First-principles data

Calculations on LiCuMgSnS4 (space group Pc) with HSE06 yield a V/N of 21.5 Å^3/atom.